- gaseous Mo(PF3)2, name: bis(trifluorophosphine)molybdenum: PBE0-D3(BJ)//ωB97X-D3(BJ) (remark: not checked against measurements) anion VDE 2.14 eV
- gaseous Te2, name: ditellurium: CCSD(T)//ωB97X-D3(BJ) (remark: not checked against measurements) vertical IE 7.96 eV, first adiabatic ionization energy 8.00 eV, electron affinity at the fixed neutral geometry 1.96 eV, anion VDE 2.11 eV
- MoSi2(110) surface step MoI3(a) → MoI2(a) + I(a) (tetragonal phase, Mo/Si-terminated): harmonic transition-state theory on r2SCAN+rVV10//rev-vdW-DF2 (remark: the same calculation in rev-vdW-DF2 missed its lab check on barriers; the saddle has no imaginary mode on a rigid slab) log₁₀ of the forward rate constant k_f (s⁻¹) at 200 °C 6.4, log₁₀ of the forward rate constant k_f (s⁻¹) at 300 °C 7.4, log₁₀ of the forward rate constant k_f (s⁻¹) at 400 °C 8.1, log10 of the reverse rate constant in s⁻¹ at 300 °C, per site at unit coverages 9.9
- H_fcc/Ru(0001) at θ_H = 1, C atom (in CHF3, which has no bond to the surface; bonded to H and 3 F) of reacted CF3 (turned into CHF3 (with H from the slab, with no bond to the surface)), coverage 0.99 per nm²: r2SCAN ΔSCF on r2SCAN+rVV10 geometries (remark: its lab check passed, but had no case like this; other products may be lower) carbon 1s electron binding energy below the Fermi level after calibration against a single experimental peak 292.00 eV
- CO2_ads → CO_ads + O_ads on aluminum-terminated Al3Ti(110): optB88-vdW//rev-vdW-DF2 (remark: not checked against measurements) ΔE_rxn (species adsorbed separately) -1.61 eV
- H/Si(100)-(2×1) at one H per dimer atom, butylphosphonic acid adsorbed, 1.18 nm² cell: ωB97M-V//r2SCAN+rVV10 (remark: not checked against measurements) energy of molecular adsorption, with negative values meaning bound -0.80 eV
- surface reaction ZnF(ads) → Zn(ads) + F(ads) on Ir(111): optB88-vdW//rev-vdW-DF2 (remark: the same calculation in rev-vdW-DF2 missed its lab check) forward activation barrier from the adsorbed reactant 0.79 eV
- gas-phase ion-pair formation e⁻ + CuCp(PF3) → CuCp⁺ + PF3⁻ + e⁻: PBE0-D3(BJ)//ωB97X-D3(BJ) (remark: not checked against measurements) 0 K thermochemical threshold energy 9.59 eV
- clean monoclinic HfO2(-111) surface, surface O atom (bonded to 2 Hf, and to C of the adsorbate; 0.1 Å above the adsorbate-free surface's top heavy atom) beside reacted hexafluorobutadiene (split into C4F5 (on Hf and O) and F (on Hf)), coverage 0.76 per nm²: HSE06 ΔSCF on r2SCAN+rVV10 geometries (remark: its lab check passed, but had no case like this; other products may be lower) O 1s binding energy (referenced to the vacuum level of the adsorbate-free surface, calibrated to one measured line) 537.63 eV, O 1s CLS relative to the substrate component 2.15 eV
- amorphous indium zinc oxide with an atomic In:Zn ratio of 1:3, O atom (bonded to 1 In and 4 Zn at 1.99 to 2.44 Å), defect-free, quenched sample 4: LAK on r2SCAN geometries (remark: such values missed their lab check; a learned potential made the glass) ¹⁷O QCC (C_Q) 2.65 MHz
- a-Ta2O5 (4.7 OH/nm²), reaction [C2H3O2]* + MoO2Cl2 → Cl* + [C2H3O2]MoO2Cl* at a full inhibitor layer of acetic acid (bound by AcOH + OH* → C2H3O2* + H2O; 3.9 per nm²), 1.27 nm² cell: optB88-vdW//r2SCAN+rVV10 (remark: not checked against measurements; in the adsorbed product the ligand only bridges to the surface; one patch of a glass that a learned potential made; the reference layer relaxed to a lower form; the slab has a lower form) reaction energy from the separated reactants to the adsorbed products -0.77 eV
- single Ag atom on freestanding pristine monolayer GaS: RPBE on r2SCAN+rVV10 geometries (remark: the same calculation in r2SCAN+rVV10 missed its lab check) E_bind at the most favourable binding site, free-atom reference, positive when bound -0.07 eV, ΔE_TS for atom permeation, referenced to the gas-phase atom 1.72 eV
- *CH3CH(CH3)NC(CH3)NC(CH3)CH3 → *CH3CH(CH3)NC(CH3)NC(CH2)CH3 + *H on the Co/Si-terminated CoSi(100) facet: rev-vdW-DF2 (remark: not checked against measurements) ΔE_rxn (species adsorbed separately) -0.32 eV
- a shorted capacitor of tetragonal (P4mm) PbTiO3 (001) between Pt(001) electrodes, 17 cation planes thick, ending in TiO2, fcc Pt strained to fit the film, abrupt single-domain model, with Nb in place of all the outermost cations at its top interface, polarized toward the top interface: LDA on r2SCAN+rVV10 geometries (remark: not checked against measurements) through-thickness electric field in the film (positive along P, negative against it) -0.6 MV/cm
- near-interface Ga dangling bond backed by three N, SiO2 on GaN(1-100), 0.6 Å into the GaN from interface 1: DFT (r2SCAN) (remark: one site in one model; one charge is only metastable; the same calculation in HSE06 failed its lab check on Si and SiC) ε(0/-1) − E_VBM, GaN 3.12 eV
- aqueous cleavage of the Si-O bond of Si(OH)3-OH by water (helped by H3PO4), 3 further explicit waters, etchant at 1 mol/L, associative path: PBE0-D3(BJ)/SMD//B3LYP-D4 (remark: this method missed its lab check; in ωB97M-V/SMD it lies below a neighboring minimum, so is no barrier from that side) G(TS1) − ΣG(isolated reactants) at 25 °C (Si–O bond formation and 2 H transfers) 72.7 kJ mol⁻¹, Gibbs energy ΔG of transition state 2 (transfer of hydrogen) relative to the infinitely separated reactants at 25 °C 70.6 kJ mol⁻¹, ΔG(TS3, Si–O cleavage) vs. separated reactants at 25 °C 66.9 kJ mol⁻¹